Calculations on an F atom (bonded to 2 W of the surface; one of 2 alike) of reacted SF4 (split into S (on W) and 4 × F (on W)) on clean (110) surface of tungsten (adsorption density 0.88 nm⁻²) with PBEsol ΔSCF on r2SCAN+rVV10 geometries (remark: not checked against measurements; other products may be lower) yield a ΔE_B(F 1s) + Φ(adsorbate-free surface), relative to the average over 4 F bonded to S in gaseous SF4 of -4.41 eV. With ωB97M-V//r2SCAN+rVV10, we obtain for EtSH adsorbed on 4H-SiC(000-1), with one H on each top C atom (not dissociated, surface concentration 1.02E14 cm-2) (remark: not checked against measurements) an E_ad (negative values indicate attraction to the surface) of -0.36 eV. Calculations on the band of the symmetric Si-Cl stretch of Cl bonded to Si (one mode per cell) at the reacting site after the step O-SiMe3* + Si2Cl6 → O-Si(SiCl3)Cl2* + SiMe3Cl (earlier: SiMe3(NMe2) binds at O-H and loses NMe2 as HNMe2; SiCl3 = trichlorosilyl) on Q³ α-cristobalite SiO2(101) surface (4.9 SiOH nm⁻²) (cell area 1.6 nm²) with rev-vdW-DF2 (remark: not checked against measurements; the product may have lower forms; less sure, as it couples to atoms that were held) yield an IR intensity per cell from the dynamic dipole normal to the surface of 0.6 km/mol. Calculations on the decomposition of surface-bound Ni(PF3)2 to surface-bound Ni(PF3) and PF3 on aluminum-terminated NiAl(100) with harmonic transition-state theory on r2SCAN+rVV10//rev-vdW-DF2 (remark: the same calculation in rev-vdW-DF2 missed its lab check on barriers; the barrier may be far too high, as the top wasn't joined to the reactant; no saddle, as the path falls straight to the products) yield a log10 of the rate constant of the forward reaction in s⁻¹ at 200 °C of 4.5, a log10 of the rate constant of the forward reaction in s⁻¹ at 300 °C of 6.0, a log10 of the rate constant of the forward reaction in s⁻¹ at 400 °C of 7.0 and a log10 of the reverse rate constant in s⁻¹ at 300 °C, per site at unit coverages of -3.2. With PBEsol on rescaled r2SCAN geometries, we obtain for O bound to the N vacancy in niobium subnitride (P-31m, No. 162) (energetically preferred inequivalent N site, O surrounded by 6 Nb, with vacancy formation, μ(O) set by H2O giving off H2, removed N relative to the element) (remark: not checked against measurements) a dissolution energy neglecting zero-point vibrations of 2.09 eV and a solution energy including r2SCAN zero-point energy of 1.87 eV. With PBEsol on r2SCAN geometries, we obtain for Mo diffusion via vacancies in tantalum(III) nitride (P-62m, No. 189) (Ta-substitutional, in a pair with V_Ta, rich limits at Δμ_i = 0 or zero vacancy formation energy, whichever is reached first, without other compounds) (remark: the same calculation in r2SCAN missed its lab check; may not be converged with the cell's size; diffusion in real samples may be far faster) an activation energy of diffusion with equilibrium vacancies, Ta-rich of 7.00 eV and an activation energy of diffusion with equilibrium vacancies, N-rich of 4.31 eV. Calculations on a Zn atom (neighbours O at 1.87, 1.98, 1.99 and 2.22 Å; nearest metal Zn at 2.72 Å; 3.55 Å from the defect) at interstitial H (charge +1; as a hydroxyl; nearest metals Zn at 2.4 Å, Zn at 2.5 Å, Zn at 2.6 Å, Zn at 3.2 Å and Zn at 3.2 Å) in non-crystalline Ga-Zn oxide of metal composition Ga:Zn = 1:2 with HSE06 ΔSCF on r2SCAN geometries (remark: not checked against measurements; a learned potential made the glass; without the cell's charged background, about 0.2 eV higher per unit of positive charge) yield a Zn 2p chemical shift in binding energy, referenced to the average of all Zn sites in the defect-free film of 0.62 eV. With r2SCAN+rVV10, we obtain for a loss peak (mostly the symmetric N-H stretch of weakly hydrogen-bonded NH2 bonded to Hf and Si) in the infrared difference spectrum (after less before, reacting groups only, field normal to the surface, 20 cm-1 line width) of the step N-HfCl(NH2)2* + NH3 → N-Hf(NH2)3* + HCl (earlier: HfCl4 binds at N-H and loses Cl as HCl, then NH3 replaces the grafted group's Cl with NH2, releasing HCl (twice)) on β-Si3N4(0001) with 6.0 NH2 and 6.0 NH per nm² (1.5 nm² cell) (remark: not checked against measurements; the product may have lower forms) an IR intensity loss per cell (equivalent single line of the same peak height) of 19 km/mol. With r2SCAN meta-GGA, we obtain for the Si-P pair (Si_In–P_In) in cubic indium monophosphide (F-43m, No. 216) (ground-state structure at each charge state q) (remark: the pair may not be bound) a minimum principal component of the elastic dipole tensor, charge state +3, Fermi level at the valence band maximum (positive for expansion) of -11.0 eV, a middle principal elastic dipole moment at charge +3, Fermi level at VBM (sign convention: positive expands the crystal) of -10.4 eV and a highest principal component of the elastic dipole tensor, P_max (charge state +3, Fermi level at the valence band maximum, positive for expansion of the host) of -9.5 eV. Calculations on interstitial Zn near the interface of amorphous HfO2 on amorphous In3GaZn2O8 (2.9 Å into the amorphous HfO2 from interface 2, bonded to 5 O at charge +2, Fermi level at the VBM of amorphous In3GaZn2O8, against hcp Zn) with HISS (remark: one site in one model; a hybrid's energy for a metal is a doubtful reference; not checked against measurements) yield a formation energy, charge state +2 of -6.46 eV. With optB88-vdW//rev-vdW-DF2, we obtain for CoCl2* → CoCl* + Cl* on Co-precovered Co/Si-terminated CoSi(100) (20.5 Co/nm²) (surface cell area 1.17 nm²) (remark: the same calculation in rev-vdW-DF2 missed its lab check on clean surfaces' barriers; it may split as it lands) a forward activation barrier from the adsorbed reactant of 0.06 eV. Calculations on a Si atom (bonded to 3 O at 1.63 to 1.65 Å and 1 Si at 2.41 Å; 1.5 Å from the defect's centre; 1.3 Å into the amorphous SiO2 from the interface) at an O vacancy (charge 0; 2.7 Å into the amorphous SiO2 from the interface) in a stack of SiO2 on Si0.5Ge0.5(001) biaxially strained to the Si lattice constant with PBEsol ΔSCF on HSE06 geometries (remark: atoms' shifts narrowly missed their lab check; one small model of the interface; the alloy is an ordered stand-in; the frozen core made Si's shifts 12% too large in test molecules; includes this model's interface dipole) yield a Si 2p XPS chemical shift relative to the average binding energy inside defect-free Si0.5Ge0.5 of 2.85 eV, a Si 2p ΔBE (initial-state part, ref. mean BE inside Si0.5Ge0.5 without the defect) of 1.37 eV and a final-state contribution to the Si 2p binding-energy shift relative to the mean line inside defect-free Si0.5Ge0.5 of 1.48 eV. With r2SCAN meta-GGA, we obtain for the Ge-C pair (Ge_Al–C_Al) in corundum (aluminum(III) oxide) (charge 0, C3 symmetry, local vibrational mode: the only one) (remark: its lab check passed, but had no case like this) a harmonic wavenumber ν̃ of 978 1/cm and a harmonic LVM frequency (defect carbon as ¹³C instead of ¹²C) of 949 1/cm. With G0W0@ωB97X-D3(BJ)//ωB97X-D3(BJ), we obtain for gaseous AlMe(NCO) (name: (isocyanato)(methyl)aluminium) (remark: not checked against measurements) a binding energy of occupied level 7, counted from the highest, with levels of like energy grouped of 16.8 eV, a binding energy of occupied level 8, counted from the highest, with levels of like energy grouped of 18.1 eV, a binding energy of occupied level 9, counted from the highest, with levels of like energy grouped of 22.4 eV, a binding energy of occupied level 10, counted from the highest, with levels of like energy grouped of 28.5 eV and a binding energy of occupied level 11, counted from the highest, with levels of like energy grouped of 33.6 eV. With r2SCAN ΔSCF on r2SCAN+rVV10 geometries, we obtain for a C atom (bonded to 3 H and C) of intact adsorbed EtSH on bare β-Ga2O3(010) (coverage 0.73 per nm²) (remark: its lab check passed, but had no case like this; the surface is metastable, as it has a lower form; at best metastable, as a reacted form is lower) an E_B(C 1s) (adsorbate-free surface E_vac = 0, calibrated to one experimental line) of 290.94 eV. Calculations on Hf incorporated on the Sb sublattice in stibnite diantimony trisulfide (Pnma, No. 62) (4c Wyckoff site, 5 S neighbors, mean distance 2.70 Å) with r2SCAN+rVV10 with HSE06 band edges (remark: such peaks were too low in GaN; this method missed its lab check on levels) yield an E_em (radiative h⁺ capture, initial charge -1) of 0.69 eV. With r2SCAN meta-GGA, we obtain for Fe substituting for Cu at the unstable stacking fault for 1/2[1-10] slip on (110) in copper (Fm-3m, No. 225) a magnetic moment of Fe at the site nearest the fault plane of 2.94 μB and a magnetic moment of Fe far from the fault of 2.96 μB. With r2SCAN meta-GGA, we obtain for an H atom (neighbours Zn at 1.65 Å (which has 3 O), Ga at 1.73 Å (3 O); nearest O at 2.48 and 2.84 Å) at an O vacancy holding one H (charge 0; as H on metal; the missing O was bonded to 2 Ga and 1 Zn; nearest metals Ga at 1.7 Å, Ga at 1.8 Å, Zn at 2.0 Å, Zn at 3.8 Å and In at 3.8 Å) in amorphous InGaZnO4 (remark: a learned potential made the glass; it may ionize in a larger cell; this form is never the stable one in HSE06) a l = 0 component of the spin population in the atom's PAW augmentation sphere of 0.061 electrons. With HSE06 on r2SCAN geometries, we obtain for an In atom (with a share of the trapped electrons; neighbours O at 2.09, 2.21, 2.32 and 2.38 Å; nearest metal In at 3.03 Å; 2.85 Å from the defect) at interstitial H (charge -1; as a hydroxyl; nearest metals Zn at 2.5 Å, In at 2.6 Å, In at 2.8 Å, In at 2.9 Å and In at 3.3 Å) in amorphous In-Ga-Zn oxide (In:Ga:Zn = 10:1:1) (remark: such values missed their lab check, which had only other elements; a learned potential made the glass; it may ionize in a larger cell; metals trap two of the electrons, and in HSE06 such forms are almost never as stable as charge +1) a quadrupole coupling constant C_Q of ¹¹⁵In of -412 MHz and an asymmetry parameter η of the electric field gradient tensor of 0.26. With transition-state theory on ωB97M-V//r2SCAN+rVV10, we obtain for the etch step (*Ge)(*GeF)2GeF + MeOH(g) → (*Ge)(*GeF)2Ge(OCH3) + HF(g) (MeOH replacing F) on (110) surface of germanium with one F atop every top-layer Ge atom (1.36 nm² surface cell) (remark: r2SCAN+rVV10 missed its lab check on barriers; the products lie above the transition state) a log10 of the gas-surface reaction rate per open site in s⁻¹ at 1 Torr and 25 °C, gas phase as the initial state of 2.0, a log10 of the gas-surface reaction rate per open site in s⁻¹ at 1 Torr and 250 °C, gas phase as the initial state of 1.5, a log10 of the gas-surface reaction rate per open site in s⁻¹ at 1 Torr and 600 °C, gas phase as the initial state of 1.4, a log10(k/s⁻¹) from the adsorbed state at 25 °C of 2.1, a log10(k/s⁻¹) from the adsorbed state at 250 °C of 6.4 and a log10(k/s⁻¹) from the adsorbed state at 600 °C of 8.6. Calculations on a slab model of the monoclinic Hf0.5Zr0.5O2 (001) surface (P21/c, free-standing, 2 cation layers) (alternating Hf/Zr layers, coverage of 2 H2O per 27 Å² surface cell on each side) with r2SCAN on r2SCAN+rVV10 geometries (remark: not checked against measurements; sensitive to the arrangement of H) yield an absolute electrostatic potential energy difference between the vacuum regions on either side of the slab of 0.12 eV. Calculations on a Cl atom (bonded to Si, and to Ir of the surface) of intact adsorbed SiH3Cl on O-covered Ir(111) (0.25 ML, fcc sites, 2×2) (adsorption density 0.98 nm⁻²) with r2SCAN ΔSCF on r2SCAN+rVV10 geometries (remark: its lab check passed, but had no case like this; at best metastable, as a reacted form is lower) yield a binding energy of the Cl 2p3/2 photoemission line (zero at the Fermi level, calibrated using one measured line) of 199.62 eV. With LAK ΔSCF on r2SCAN geometries, we obtain for an O atom (of a hydroxyl; neighbours In at 2.16 Å (which has 6 O), Zn at 2.21 Å (5 O), In at 2.27 Å (6 O); H at 0.993 Å; 0.99 Å from the defect) at interstitial H (charge -1; as a hydroxyl; nearest metals Zn at 2.4 Å, Ga at 2.4 Å, In at 2.6 Å, In at 2.8 Å and Zn at 3.0 Å) in amorphous 2:1:3 indium-gallium-zinc oxide (remark: a learned potential made the glass; metals trap two of the electrons, and in HSE06 such forms are almost never as stable as charge +1; without the cell's charged background, about 0.2 eV higher per unit of positive charge) an O 1s chemical shift in binding energy, referenced to the average of all O sites in the defect-free film of 1.13 eV. Calculations on a Zn atom (neighbours O at 1.93, 1.94, 1.96 and 2.08 Å; nearest metal Zn at 2.67 Å; 3.89 Å from the defect) at interstitial H (charge +1; as a hydroxyl; nearest metals Zn at 2.4 Å, Zn at 2.5 Å, Zn at 2.5 Å, Zn at 2.6 Å and Zn at 2.6 Å) in amorphous In-Zn oxide (In:Zn = 1:5) with LAK on r2SCAN geometries (remark: such values missed their lab check; a learned potential made the glass; includes a lasting rearrangement of the glass) yield a ⁶⁷Zn NQCC (C_Q) of 15.6 MHz and an asymmetry parameter η of the electric field gradient tensor of 0.30.